Computed values

Zn₅Ni₂₄CrO₃₀ (space group C2/m, no. 12)
functional: r2SCAN+U
magnetic moment: 0.07 Bohr magnetons per atom

TlScSe₂ (space group R3̄m, no. 166)
functional: r2SCAN+rVV10
magnetic moment: 0.00 Bohr magnetons per atom

ScZrCo₂Si₂ (space group P6̄2m, no. 189)
functional: r2SCAN
magnetic moment: 0.00 Bohr magnetons per atom

WMoSe₄ (space group Pm, no. 6)
functional: HSE06+D3
magnetic moment: 0.00 Bohr magnetons per atom